Simulation summary

Formula, Space group, Functional, Result
monoclinic SrLaCuSe3, "P21/m, No. 11", r2SCAN+rVV10, hole effective mass along b 0.42 mₑ; effective mass of holes at 3° to the ab-plane normal 40 mₑ
Tl2CeUS4, P2/m, r2SCAN+rVV10, hole effective mass along b 3.9 mₑ; valence-band hole effective mass at an angle of 18° to the reciprocal axis a* 11 mₑ; hole effective mass at 18 degrees from the crystallographic c direction 24 mₑ
Sr3NiOs2O9, P-3m1, r2SCAN+U, valence-band hole effective mass within the ab plane 1.8 mₑ
monoclinic Ca2MnTaO6, "P21/c, No. 14", r2SCAN+U, hole effective mass along b 0.61 mₑ; mh* along a 0.67 mₑ
monoclinic K5SrNbP4, "Cc, No. 9", r2SCAN+rVV10, hole effective mass at 12 degrees from the crystallographic c direction 7.2 mₑ; hole effective mass along b 9.5 mₑ; valence-band hole effective mass at an angle of 12° to the reciprocal axis a* 11 mₑ
monoclinic LaYNBr3, "C2/m, No. 12", r2SCAN+rVV10, hole effective mass along b 0.80 mₑ
KSi2O4(OH), C2/m, DFT-r2SCAN, mh* along a 13 mₑ; hole effective mass along b 17 mₑ; effective mass of holes along c* 38 mₑ
trigonal Cr2UO6, "P-31m, No. 162", r2SCAN+U, "valence-band hole effective mass within the ab plane 6.2 mₑ; c-axis hole mass mh,c 3.8 mₑ"
tetragonal BiCrSnO6, "P42nm, No. 102", r2SCAN+U, "valence-band hole effective mass within the ab plane 9.1 mₑ; c-axis hole mass mh,c 39 mₑ"
trigonal Tl3TbAs2O6, "P-3m1, No. 164", DFT-r2SCAN, "valence-band hole effective mass within the ab plane 1.9 mₑ; c-axis hole mass mh,c 0.62 mₑ"
Rb3La3NpSe8, R-3m, r2SCAN+rVV10, "valence-band hole effective mass within the ab plane 3.3 mₑ; c-axis hole mass mh,c 26 mₑ"
orthorhombic Ca2MnFeO5, "Pnma, No. 62", r2SCAN+U, "c-axis hole mass mh,c 4.7 mₑ; mh* along a 6.1 mₑ; hole effective mass along b 15 mₑ"
rhombohedral AlGeSe, "R-3m, No. 166", r2SCAN+rVV10, valence-band hole effective mass within the ab plane 0.27 mₑ
monoclinic C8H7N3OS, "P21/c, No. 14", r2SCAN+rVV10, hole effective mass along b 1.7 mₑ; mh* along a 14 mₑ
CaZrV2O7, C2, r2SCAN+U, hole effective mass at 19° from the a axis 3.3 mₑ; effective mass of holes at 19° to the ab-plane normal 6.4 mₑ; hole effective mass along b 7.2 mₑ
triclinic C4H8AgFN8, "P-1, No. 2", r2SCAN+rVV10, valence-band hole effective mass at an angle of 5° to the reciprocal axis a* 2.0 mₑ; effective mass of holes at 23° to the b-axis 8.3 mₑ; hole effective mass mh* at 13° to the [011] axis 9.7 mₑ
rhombohedral MgZnTe2, "R3m, No. 160", r2SCAN+rVV10, "valence-band hole effective mass within the ab plane 0.50 mₑ; c-axis hole mass mh,c 1.7 mₑ"
(NH4)2PdCl6, P21/c, r2SCAN+rVV10, mh* along a 1.4 mₑ; hole effective mass along b 1.4 mₑ; effective mass of holes along c* 36 mₑ
monoclinic SrVO(PO4), "C2/c, No. 15", r2SCAN+U, "c-axis hole mass mh,c 0.30 mₑ; hole effective mass along b 40 mₑ"
tetragonal CuGaCrO4, "P4122, No. 91", r2SCAN+U, "valence-band hole effective mass within the ab plane 5.6 mₑ; c-axis hole mass mh,c 4.6 mₑ"
PbUO4, Pbcm, DFT-r2SCAN, "hole effective mass along b 0.82 mₑ; mh* along a 0.88 mₑ; c-axis hole mass mh,c 1.3 mₑ"
KTe2F9, P-1, r2SCAN+rVV10, hole effective mass at 17° from the a axis 1.9 mₑ; hole effective mass mh* at 6° to the [110] axis 4.9 mₑ; effective mass of holes at 4° to the ab-plane normal 44 mₑ
triclinic K2GeSe3, "P-1, No. 2", r2SCAN+rVV10, hole effective mass at 22° from the a axis 1.2 mₑ; hole effective mass mh* at 13° to the [1−11] axis 4.2 mₑ; hole effective mass mh* at 19° to the [1−1−1] axis 10 mₑ
hexagonal BaPtS3, "P63/mmc, No. 194", DFT-r2SCAN, "valence-band hole effective mass within the ab plane 1.1 mₑ; c-axis hole mass mh,c 2.1 mₑ"
rhombohedral RbGdTe2, "R-3m, No. 166", r2SCAN+rVV10, "valence-band hole effective mass within the ab plane 0.44 mₑ; c-axis hole mass mh,c 2.8 mₑ"
monoclinic Ag2Ni(BO3)2, "C2/m, No. 12", r2SCAN+U, hole effective mass along b 0.87 mₑ; mh* along a 2.5 mₑ; effective mass of holes along c* 34 mₑ
monoclinic VB2O4, "C2/c, No. 15", r2SCAN+U, hole effective mass at 5 degrees from the crystallographic c direction 4.0 mₑ; valence-band hole effective mass at an angle of 5° to the reciprocal axis a* 15 mₑ; hole effective mass along b 15 mₑ
tetragonal Fr2TeBr4Cl2, "I4/mmm, No. 139", r2SCAN+rVV10, "valence-band hole effective mass within the ab plane 1.0 mₑ; c-axis hole mass mh,c 28 mₑ"
monoclinic CrP5O15, "P21/m, No. 11", r2SCAN+U+rVV10, hole effective mass along [10−1] 3.2 mₑ; valence-band hole effective mass at an angle of 27° to the reciprocal axis a* 26 mₑ
triclinic CeAgBr6, "P-1, No. 2", r2SCAN+rVV10, hole effective mass along [01−1] 0.45 mₑ; hole effective mass mh* at 11° to the [111] axis 3.2 mₑ; hole effective mass mh* at 17° to the [1−10] axis 13 mₑ
triclinic C8H8N2OS, "P-1, No. 2", r2SCAN+rVV10, hole effective mass mh* at 4° to the [111] axis 1.4 mₑ; hole effective mass mh* at 11° to the [11−1] axis 3.5 mₑ; hole effective mass mh* at 19° to the [1−10] axis 10 mₑ
monoclinic CaCo4(TeO3)4Cl2, "C2/c, No. 15", r2SCAN+U+rVV10, hole effective mass along [101] 4.5 mₑ; hole effective mass along b 5.5 mₑ